crystal, symmetry, theory, magnetization M [μB per atom]
Mg2MnWO6, P21/c, r2SCAN, 0.00